First-principles data

CoCl$_2$(10-14), reaction Co* + 2 Cl* + 2 HNMe2(g) → Co vacancy + Co(NMe2)2(g) + 2 HCl(g) at a top Co atom (originally bonded to 5 Cl), in-plane supercell area: 1.49 nm2 / HSE06-D3(BJ)//r2SCAN+rVV10 (remark: r2SCAN+rVV10 missed its lab check on which materials etch) / overall reaction energy per atom removed: 5.39 eV
α-AlF3(01-12) at its sixfold site, reaction Al* + 3 F* + 3 CH3COOH(g) → Al vacancy + Al(CH3COO)3(g) + 3 HF(g) at a top Al atom (originally bonded to 6 F), 1.92 nm² cell / ωB97M-V//r2SCAN+rVV10 (remark: r2SCAN+rVV10 missed its lab check on which materials etch) / overall reaction energy per atom removed: 5.10 eV
InF$_3$(01-12), reaction In* + 3 F* + Htfac(g) → In vacancy + InF2(tfac)(g) + HF(g) (tfac = trifluoroacetylacetonate) at a top In atom (originally bonded to 6 F), in-plane supercell area: 1.17 nm2 / ωB97M-V//r2SCAN+rVV10 (remark: r2SCAN+rVV10 missed its lab check on which materials etch) / overall reaction energy per atom removed: 4.00 eV
MgF$_2$(110), reaction Mg* + 2 F* + 2 iPrOH(g) → Mg vacancy + Mg(OiPr)2(g) + 2 HF(g) at a top Mg atom (originally bonded to 5 F), in-plane supercell area: 1.58 nm2 / RPBE//r2SCAN+rVV10 (remark: r2SCAN+rVV10 missed its lab check on which materials etch) / overall reaction energy per atom removed: 5.81 eV
fluorinated monoclinic ZrO2(-111), with 18.0 F per nm², reaction Zr* + 4 F* + 4 Hhfac(g) → Zr vacancy + Zr(hfac)4(g) + 4 HF(g) at a top Zr atom (originally bonded to 6 F; already out on the surface, 6.4 Å from its lattice site), in a rebuilt form of the surface, 1.33 nm² cell / rev-vdW-DF2//r2SCAN+rVV10 (remark: r2SCAN+rVV10 missed its lab check on which materials etch; the last uptake includes an O atom's return to its site; the surface has many rebuilt forms, and lower ones may exist; the surface is metastable, as it has a lower form) / overall reaction energy per atom removed: 1.81 eV
CuCl$_2$(001), reaction Cu* + 2 Cl* + CH3COOH(g) → Cu vacancy + CuCl(CH3COO)(g) + HCl(g) at a top Cu atom (originally bonded to 4 Cl), in-plane supercell area: 1.67 nm2 / rev-vdW-DF2//r2SCAN+rVV10 (remark: r2SCAN+rVV10 missed its lab check on which materials etch; a lower magnetic state may exist; its electronic state is in doubt) / overall reaction energy per atom removed: 2.88 eV
CaF2(111), reaction Ca* + 2 F* + 2 HCOOH(g) → Ca vacancy + Ca(HCOO)2(g) + 2 HF(g) at a top Ca atom (originally bonded to 7 F), 1.52 nm² cell / r2SCAN+rVV10 (remark: this method missed its lab check on which materials etch) / overall reaction energy per atom removed: 5.71 eV
amorphous HfOF2, reaction Hf* + 4 F* + 4 Zn(C2H5)2(g) → Hf vacancy + Hf(C2H5)4(g) + 4 ZnF(C2H5)(g) at a top Hf atom (originally bonded to 6 F), 1.39 nm² cell / RPBE//r2SCAN+rVV10 (remark: r2SCAN+rVV10 missed its lab check on which materials etch; one site of one small amorphous model) / overall reaction energy per atom removed: 5.78 eV
SrF$_2$(111), reaction Sr* + 2 F* + NH3(g) → Sr vacancy + SrF2(NH3)(g) at a top Sr atom (originally bonded to 7 F), in-plane supercell area: 1.29 nm2 / rev-vdW-DF2//r2SCAN+rVV10 (remark: not checked against measurements) / overall reaction energy per atom removed: 5.41 eV
bulk solid AgCl [Fm-3m], etch reaction AgCl(s) + pyridine(g) → AgCl(py)(g) (py = pyridine) / HSE06-D3(BJ)//r2SCAN+rVV10 (remark: only r2SCAN+rVV10 has a lab check's verdict) / overall reaction energy per atom removed: 1.03 eV
bare β-Ga2O3(010), reaction Ga* + 3 HCl(g) + CH3CN(g) → Ga vacancy holding 3 H + GaCl3(CH3CN)(g) at a top Ga atom (originally bonded to 3 O), 1.37 nm² cell / RPBE//r2SCAN+rVV10 (remark: not checked against measurements; the surface is metastable, as it has a lower form) / overall reaction energy per atom removed: -4.54 eV
ScF3(100) at its fivefold site, reaction Sc* + 3 F* + THF(g) → Sc vacancy + ScF3(THF)(g) at a top Sc atom (originally bonded to 5 F), 1.62 nm² cell / RPBE//r2SCAN+rVV10 (remark: not checked against measurements; includes a rearrangement of the surface; the vacancy's form may be peculiar to r2SCAN+rVV10) / overall reaction energy per atom removed: 3.54 eV
FeF3(01-12) at its fivefold site, reaction Fe* + 3 F* + 3 Hhfac(g) → Fe vacancy + Fe(hfac)3(g) + 3 HF(g) at a top Fe atom (originally bonded to 5 F), 1.33 nm² cell / RPBE//r2SCAN+rVV10 (remark: r2SCAN+rVV10 missed its lab check on which materials etch; another spin state is close in energy) / overall reaction energy per atom removed: 2.11 eV
bulk solid LaCl$_3$ [P63/m], etch reaction LaCl3(s) + NMe3(g) → LaCl3(NMe3)(g) / r2SCAN+rVV10 / overall reaction energy per atom removed: 2.01 eV
HfF$_4$(100) with a single HfF$_4$ unit added, reaction Hf* + 4 F* + 4 HI(g) → HfI4(g) + 4 HF(g) at the added Hf atom (originally bonded to 6 F), in-plane supercell area: 1.52 nm2 / ωB97M-V//r2SCAN+rVV10 (remark: r2SCAN+rVV10 missed its lab check on which materials etch) / overall reaction energy per atom removed: 3.53 eV
a-SiO$_2$ with free OH at 1.4 per nm², reaction Si* + 4 iPrOH(g) → Si vacancy holding 4 H + Si(OiPr)4(g) at a top Si atom (originally bonded to 4 O), in-plane supercell area: 1.45 nm2 / rev-vdW-DF2//r2SCAN+rVV10 (remark: r2SCAN+rVV10 missed its lab check on which materials etch; a state may be metastable; another Si also takes a fifth neighbour, which the equation doesn't show; one patch of a glass that a learned potential made; the site is in a strained three-membered ring; the surface is metastable, as it has a lower form) / overall reaction energy per atom removed: -2.49 eV